Calculated properties

Within scalar-relativistic Hartree-Fock, the isolated neutral Cl–Rh diatomic system (lowest state found, referenced to the free atoms) (remark: not checked against measurements) is found to have an interatomic potential at 2 Å of -1.162 eV. Within r2SCAN + transition-state theory with a kT/h prefactor, V_O near the a-SiO2/a-InGaZnO4 interface, model 2 (5.4 Å into the amorphous SiO2 from interface 1, total charge 0, reaction: Si-Si + NH3 → Si-NH2 + H-Si) (remark: one path at one site in one model; not checked against measurements) is found to have a log10 of the zero-point-energy-corrected forward reaction frequency in Hz (s⁻¹) at 125 °C of -17.0, a log10 of the zero-point-energy-corrected forward reaction frequency in Hz (s⁻¹) at 400 °C of -4.6, a common logarithm of the zero-point-corrected back-reaction rate in s⁻¹ at 125 °C of -11.2 and a common logarithm of the zero-point-corrected back-reaction rate in s⁻¹ at 400 °C of -1.1. decomposition of surface-bound cyclo[C(C(C)(CH3))CCHC(CH3)(O)CHCH] to adsorbed cyclo[C(C(C)(CH2))CCHC(CH3)(O)CHCH] and adsorbed H over Ru(10-11) was studied in r2SCAN+rVV10//rev-vdW-DF2 (remark: the same calculation in rev-vdW-DF2 missed its lab check), where its activation energy from the adsorbed reactant equals 0.57 eV. Within r2SCAN-D4//ωB97X-D3(BJ), the gas-phase dissociation Te(vinyl)Cl → Te(vinyl) + Cl (remark: not checked against measurements) is found to have a bond strength (BDE, 0 K) of 2.61 eV.